gas-phase protolysis MoH2Cp2 + (CH3)3CNH2 → MoH((CH3)3CNH)Cp2 + H2 by ωB97X-D3(BJ) => Mo-H distance (reacting bond in the first reactant) 1.67 Å, Mo-H Mayer bond order (reacting bond in the first reactant) 0.84, Hirshfeld charge on the Mo in the first reactant 0.35 e, H-N distance (reacting bond in the second reactant) 1.02 Å, H-N Mayer bond order (reacting bond in the second reactant) 0.99
MgZn7Se8 (F-43m), Ag on Mg's site, an ordered alloy by HSE06 hybrid DFT (remark: a lower state may be missing) => zero phonon line (electron capture at charge 0) 1.86 eV, relaxation energy (electron capture at charge 0) 0.18 eV, mean phonon energy (electron capture at charge 0) 25 meV, lower bound on the Huang Rhys factor (electron capture at charge 0) 7.0, classical barrier to nonradiative capture (electron capture at charge 0) 4.02 eV, emission peak if radiative (electron capture at charge 0) 1.68 eV